Simulation summary

Li3In(BO3)2 (P21/c) by r2SCAN meta-GGA => m*h (8° off [10−1]) 2.4 m_e, hole effective mass at 26° from the a* axis 17 m_e, hole mass along the b-axis 48 m_e